Formula; Symmetry; System; Functional; Remark; Result
bare (001) surface of the monoclinic polymorph of HfO2; -; ordered monolayer of the sulfonic acid C4H10O3S (R-SO3H → RSO3* + H*, R = butyl, H* on a surface anion), 1-molecule cell, 3.79 molecules/nm²; rev-vdW-DF2; this kind of calculation missed its lab check; height of the monolayer's topmost atom above that of the uncoated surface, excluding hydrogen atoms 5.6 angstrom
YRh2; #227; at the r2SCAN equilibrium geometry; HSE06 + Boltzmann transport with a constant mean free path; not checked against measurements; "three-axis average of the transverse orbital MR at a field-mean free path product of 100 T nm 2.5 %; three-axis average of the transverse orbital MR at a field-mean free path product of 1000 T nm 61 %; longitudinal orbital magnetoresistance Δρ/ρ at Bℓ = 100 T nm, averaged over three axes 0.75 %; longitudinal orbital magnetoresistance Δρ/ρ at Bℓ = 1000 T nm, averaged over three axes 13 %"
addition MoO2I2(g) + SiH4(g) → MoH(O)(SiH3O)I2(g); -; -; PBE0-D3(BJ)//ωB97X-D3(BJ); not checked against measurements; enthalpy change of the reaction at 298 K -62.7 kJ mol⁻¹
NH3 adsorbed on the Mo(110) surface precovered with 12.5 × 10^14 NH/cm²; -; surface cell area 1.12 nm²; RPBE//rev-vdW-DF2; the same calculation in rev-vdW-DF2 missed its lab check on clean surfaces; "surface binding energy of the adsorbate, Eb (negative if bound) 0.09 eV; adsorption energy relative to that on the clean surface (positive = destabilized) 0.76 eV"
HfZrO4; Pc; Sr on Hf's site next to interstitial H, polar orthorhombic phase, Hf and Zr in alternate (001) planes, charge -3, C1 symmetry, local vibrational mode: the 2nd highest of 3; HSE06 at r²SCAN's lattice; -; harmonic frequency 1252 cm^-1
bare (111)-oriented copper surface; -; ordered monolayer of the sulfonic acid C18H38O3S (R-SO3H → RSO3* + ½ H2, R = octadecyl), 1-molecule cell, 3.64 molecules/nm²; rev-vdW-DF2; this kind of calculation missed its lab check; height of the monolayer's topmost atom above that of the uncoated surface, excluding hydrogen atoms 17.2 angstrom
step in which adsorbed C2H5 and adsorbed O react to give adsorbed CH3CH and adsorbed OH on Ru(0001); -; -; harmonic transition-state theory on r²SCAN+rVV10//rev-vdW-DF2; the same calculation in rev-vdW-DF2 missed its lab check on barriers; "log10(kf/s⁻¹) at 200 °C, per site at unit coverages -0.9; log10(kf/s⁻¹) at 300 °C, per site at unit coverages 1.5; log10(kf/s⁻¹) at 400 °C, per site at unit coverages 3.3; log10 of the backward rate constant in site⁻¹ s⁻¹ at 300 °C and unit coverages 3.4"
gas-phase dissociative electron attachment e⁻ + AlH3(OMe2) → AlH2(OMe2)⁻ (as loosely held pieces) + H; -; -; CCSD(T)//ωB97X-D3(BJ); not checked against measurements; minimum energy thermochemically required for the reaction at 0 K 3.28 eV
low-density non-crystalline InGaZnO4 (mass density 5.53 g/cm³); -; "Zn atom (neighbours O at 1.89, 1.97 and 2.02 Å; H at 1.65 Å; nearest metal Ga at 3.16 Å; 1.65 Å from the defect) at interstitial H (charge -1; as H on metal; nearest metals Zn at 1.7 Å, In at 1.9 Å, Ga at 3.1 Å, Ga at 3.4 Å and Zn at 3.4 Å)"; DFT (r2SCAN); "such values missed their lab check; a learned potential made the glass; usually not the lowest form at this charge"; "zinc-67 quadrupolar coupling C_Q 14.6 MHz; asymmetry ηQ of the quadrupole coupling tensor 0.72"
amorphous InGaZnO_x (In/Ga/Zn molar ratio 1/3/6); -; O atom (neighbours Ga at 1.80 Å (which has 4 O), Zn at 1.96 Å (5 O), In at 2.14 Å (5 O)), non-defective cell, melt-quench realization 2, spectrum broadened by 1 eV, photon energies calibrated using the experimental ZnO peak; r²SCAN with half a core hole; "not checked against measurements; a learned potential made the glass"; "O K-edge absorption intensity at the top of peak 1 of 2 (as a cross section) 0.85 Mb; σ_abs at O K-edge peak 2 of 2 1.19 Mb"
a Si dangling bond (backed by three N) near the interface of Si3N4 on the polar faces of Al0.25Ga0.75N; -; 1.0 Å into the amorphous Si3N4 from interface 2, the N face, (000-1), of Al0.25Ga0.75N against Si3N4; hybrid DFT (HSE06); one site in one model; "total spin moment in charge state +1 0.00 μ_B; length of the shortest bond formed by the Si atom, with N, charge state +1 1.722 angstrom; IAO-based partial atomic charge on Si at total charge +1 1.46 e"
(101) face of alpha-cristobalite SiO2 carrying 4.9 hydroxyls per square nanometre as single silanols; -; "O atom (in C3H8ClOSi; bonded to H and Si; accepting an H bond from O, donating an H bond to O) of the adsorbed product of the step O-Si(nPr)Cl2* + H2O → O-Si(nPr)Cl(OH)* + HCl (earlier: Si(nPr)Cl3 binds at O-H and loses Cl as HCl), 0.61 nm⁻² coverage"; PBEsol ΔSCF on r²SCAN+rVV10 geometries; "its lab check passed, but had no case like this; the product may have lower forms"; "BE(O 1s) relative to E_vac of the surface prior to adsorption (single-line experimental calibration) 538.23 eV; O 1s BE shift from the substrate signal 0.29 eV"
Si (silicon); #227; CTB on (111), ε⊥ = −3% (tension positive), energies as enthalpies at the resulting constant normal stress, period 34 Å; TASK on r²SCAN geometries; "not checked against measurements; a shift away from the gap comes only from the repetition"; "calculated BGN -0.021 eV; valence band edge shift with respect to the perfect crystal -0.009 eV; E_CBM − E_CBM(perfect crystal) 0.013 eV"
bond scission in adsorbed CH3CHC yielding CH2CHC* + H* on the Ni/Si termination of NiSi(010) (Miller indices for b < a < c); -; -; rev-vdW-DF2; this method missed its lab check; forward activation barrier from the adsorbed reactant 0.89 eV
4H-silicon carbide; -; complex of interstitial oxygen and interstitial oxygen, 4H polytype, charge -2, atom: O with 4 Si at 1.77 to 1.88 Å and 1 O at 2.30 Å, part of the defect; HSE06 ΔSCF on r²SCAN geometries; such values missed their lab check; O 1s binding energy minus that of oxygen substituting for carbon in charge state +2 -4.57 eV
MgO; Fm-3m; interstitial F, charge -1, no free-carrier scattering, 1e20 defects/cm³; r²SCAN + T-matrix and Boltzmann transport; "this method missed its lab check on dopants that give free carriers; the defect's scattering is probably a little low"; "average inverse relaxation time for phonon-defect scattering at 2 THz (force-constant change ΔK only) 540 ns⁻¹; average inverse relaxation time for phonon-defect scattering at 3 THz (force-constant change ΔK only) 600 ns⁻¹; average inverse relaxation time for phonon-defect scattering at 4 THz (force-constant change ΔK only) 310 ns⁻¹; average inverse relaxation time for phonon-defect scattering at 6 THz (force-constant change ΔK only) 390 ns⁻¹; average inverse relaxation time for phonon-defect scattering at 8 THz (force-constant change ΔK only) 160 ns⁻¹; average inverse relaxation time for phonon-defect scattering at 12 THz (force-constant change ΔK only) 220 ns⁻¹"
wurtzite gallium nitride; -; nitrogen-site arsenic, charge 0, atom: Ga with 3 N at 1.94 Å and 1 As at 2.25 Å, 2.3 Å from the defect; HSE06 ΔSCF on r²SCAN geometries; such values missed their lab check, which had only other elements; ΔEB(Ga 2p) relative to the perfect crystal -0.14 eV
RuAl; Pm-3m; randomly placed Ru atoms on Al sites, 6.1 per 100 lattice sites, or 12% of the Al sites; r²SCAN on PBEsol geometries; run without spin, though such a defect may be magnetic; g(EF), electronic density of states per atom at the Fermi level 0.85 states/(eV atom)
alpha-Al2O3; R-3c; C on Al's site next to N on O's site, in its lowest form at each charge; hybrid DFT (HSE06); not checked against measurements; "trap level Et − Ev (0/−2) 5.42 eV; pressure coefficient of ε(0/-2) − EV 31 meV/GPa; pressure coefficient of the (0/-2) transition level relative to the conduction band, as depth below the CBM 20 meV/GPa"
slab model of the monoclinic HfO2 (-111) surface (P21/c, free-standing, 6 cation layers); -; clean surfaces, 1 Ba substituting for Hf and 1 O vacancy per 44 Å² cell, dopants in the subsurface (second) cation layer; r²SCAN+rVV10; "not checked against measurements; the k-mesh can miss a band edge"; "ionisation potential of the dopant-side surface 6.21 eV; energy from the valence band maximum to the vacuum level at the far face 6.83 eV; depth of the conduction band minimum below the vacuum level of the face near the dopants 2.33 eV; EEA at the face opposite the dopant side 2.95 eV; calculated band gap Eg (counting any surface states) 3.88 eV"
Ir(C2H4)(CO)3 on Al/Ir-terminated IrAl(110); -; -; optB88-vdW//rev-vdW-DF2; the same calculation in rev-vdW-DF2 missed its lab check; formation energy referenced to solid Ir and gas-phase CH4, H2O and H2 4.91 eV
H interstitial in an amorphous Ga-Zn mixed oxide (Ga:Zn = 2:1 by moles of metal); -; structure 8, 168 atoms per cell; DD-PBE0 + transition-state theory with r²SCAN prefactors; "a learned potential made the glass; the activation energy is too high, to judge by measurements"; "Ea of defect diffusion in charge state +1, 100–400 °C 1.23 eV; log10 of the diffusion pre-exponential factor D0 in cm²/s, charge state +1, 100 to 400 °C -1.9"
Se-site C in free-standing 2H-MoSe2 single layer; -; -; dielectric-dependent range-separated hybrid r²SCAN; such values missed their lab check; "trap level Et − Ev (0/−1) 1.58 eV; trap depth Ec − Et (0/−1) 0.86 eV; vacuum-aligned ε(0/-1) -4.41 eV"
amorphous InGaZnO_x (In/Ga/Zn molar ratio 2/1/1); -; "Ga atom (neighbours O at 1.86, 1.87, 1.96 and 2.08 Å; H at 1.70 Å; nearest metal In at 3.08 Å; 1.7 Å from the defect) at an O vacancy holding two H (charge +1; as two H on metals; the missing O was bonded to 1 In, 1 Ga and 1 Zn; nearest metals Zn at 1.7 Å, Ga at 2.0 Å, In at 2.3 Å, Ga at 2.8 Å and Zn at 3.6 Å)"; DFT (r2SCAN); "a learned potential made the glass; the structure isn't a minimum in HSE06; this method's Ga and In couplings were 30 to 70% too small in two measured radicals; the isotropic part lacks core polarization; this form is never the stable one in HSE06"; "⁶⁹Ga isotropic HFC constant 207 MHz; ⁶⁹Ga hyperfine tensor principal component with the smallest absolute value 182 MHz; ⁶⁹Ga hyperfine principal value (intermediate in magnitude) 186 MHz; largest-magnitude principal value of the ⁶⁹Ga hyperfine tensor 251 MHz"
Al(C2H5)2 on Al/Rh-terminated RhAl(110); -; -; rev-vdW-DF2; -; "net QTAIM charge on the adsorbate 0.80 e; work-function difference between the surface with and without the adsorbate, one adsorbate per 1.01 nm² -0.63 eV; top harmonic vibrational frequency of the adsorbed species 2986 cm^-1"
β-lithium aluminide; -; (001) single crystal, transport along [110], fully diffuse surface scattering (p = 0); r²SCAN + a Boltzmann size-effect model; "not checked against measurements; its bulk resistivity comes from a calculation that missed its lab check"; "295 K resistivity of a square nanowire, 5 nm × 5 nm cross-section 120 μΩ·cm; 295 K resistivity of a square nanowire, 10 nm × 10 nm cross-section 80.9 μΩ·cm; 295 K resistivity of a square nanowire, 20 nm × 20 nm cross-section 60.0 μΩ·cm"
NH2/NH-terminated β-Si3N4(0001) (6.0 NH2 nm⁻², 6.0 NH nm⁻²); -; band of the wag of NH2 bonded to Hf and Si (one mode per cell) at the reacting site after the step N-H* + Hf(NMe2)4 → N-Hf(NMe2)3* + HNMe2, cell area 1.5 nm²; r²SCAN+rVV10; "not checked against measurements; the product may have lower forms"; IR band intensity per simulation cell (electric field along the surface normal) 32 km/mol
gas-phase reaction WO2Cl → WO2 + Cl; -; -; r²SCAN+rVV10//PBE0-D3(BJ); -; reaction enthalpy ΔrH at T = 298 K 479.7 kJ mol⁻¹
In-Ga-O in the amorphous phase (In:Ga at. ratio 3:1); -; "O atom (bonded to 3 In; to 4 In without the defect; 3.12 Å from the defect) at interstitial H (charge -1; as H on metal; nearest metals In at 1.7 Å, Ga at 2.3 Å, In at 3.0 Å, Ga at 3.2 Å and Ga at 3.2 Å)"; DFT (r2SCAN); "not checked against measurements; a learned potential made the glass; the structure isn't a minimum in HSE06; usually not the lowest form at this charge; includes a lasting rearrangement of the glass; without the cell's charged background, about 0.2 eV higher per unit of positive charge; with the core hole its sign may differ"; "initial-state O 1s core-level shift (CLS) from the mean O binding energy in the defect-free film -0.21 eV; O 1s BE shift (initial state only, same atom, defective minus pristine) -0.39 eV"
transition state of the gas-phase protolysis Ir(acac)(CO)2 + CH3OH → Ir(CH3O)(CO)2 + Hacac; -; "singlet path; Hacac: acetylacetone (enol), acac: acetylacetonate"; ωB97X-D3(BJ); -; "H-O distance (forming bond) 0.99 angstrom; H–O Mayer bond order (forming bond) 0.83"
[Si(C6H6O7)(OH)2(H2O)] dissolved in water; -; "trigonal bipyramidal, singlet, ligand bound by 1 alcohol O and 1 carboxyl O, protonated at carboxyl O ×2; ligand, in any protonation state: citrate"; B3LYP-D4/C-PCM with no outer waters; -; "r(O–H) for the most positive H 0.974 angstrom; zero-point vibrational energy (ZPVE) 492.4 kJ mol⁻¹; number of atoms directly bonded to the silicon atom 5"
amorphous InGaZnO_x (In/Ga/Zn molar ratio 3/1/1); -; "In atom (bonded to 6 O; 3.89 Å from the defect) at interstitial H (charge +1; as a hydroxyl; nearest metals In at 2.6 Å, In at 2.6 Å, In at 3.0 Å, Ga at 3.2 Å and In at 3.8 Å)"; DFT (r2SCAN); "such values missed their lab check, which had only other elements; a learned potential made the glass"; "¹¹⁵In NMR quadrupolar coupling parameter C_Q -241 MHz; asymmetry ηQ of the quadrupole coupling tensor 0.47"